First-principles data

* Cd5S2Se2Te (I-4m2), (100) surface, 6.5 Å film: GGA-PBEsol average distance from each atom to its closest neighbor 2.552 angstrom, film thickness t from the outermost nuclear positions 5.022 angstrom, smallest interatomic separation 2.478 angstrom
* rhombohedral lanthanum gallate(11-20) surface (No. 167), 11.2 Å film: GGA-PBE average distance from each atom to its closest neighbor 2.049 angstrom, film thickness t from the outermost nuclear positions 10.37 angstrom, smallest interatomic separation 1.907 angstrom
* CsRb (Pm-3m), (110) surface, 20.3 Å film: GGA-PBE average distance from each atom to its closest neighbor 5.086 angstrom, film thickness t from the outermost nuclear positions 16.84 angstrom, smallest interatomic separation 5.060 angstrom
* Ta2MoSi6(001) surface (No. 21), 6.5 Å film: GGA-PBEsol average distance from each atom to its closest neighbor 2.555 angstrom, film thickness t from the outermost nuclear positions 4.446 angstrom, smallest interatomic separation 2.529 angstrom